Simulation summary

Formula, Symmetry, System, Functional, Result
delafossite CuInO2, "R-3m, #166", sheared by +3.6% between the [0001] and [1-100] axes, r2SCAN+D4+SOC, E_strained − E_unstrained 0.984 meV/atom; shear stress 0.646 GPa
AlAsBN, "R3m, #160", -1% biaxial strain parallel to (11-20), MS2, E_strained − E_unstrained 3.165 meV/atom; mean biaxial stress (tension positive) -4.067 GPa
wurtzite TeZn, -, "(0001) plane strained biaxially by +2.4%, remaining dimensions unchanged", Stillinger-Weber (force field), E_strained − E_unstrained 12.22 meV/atom; mean biaxial stress (tension positive) 2.849 GPa
Ni2Ti, "Cmcm, #63", uniaxial [010] strain of +2%, HSE06, E_strained − E_unstrained 1.516 meV/atom; tension-positive uniaxial stress 1.829 GPa